First-principles data

| Formula | Space group | Functional | Calculated energy gap [eV] |
|---|---|---|---|
| Nb₂O₉Pb₃Sr | P3̄m1, no. 164 | PBE0@PBE | 4.80 |